Simulation summary

[DFT (LDA)] orthorhombic NiSn2Pb2 (space group Immm): volume = 24 Å³ per atom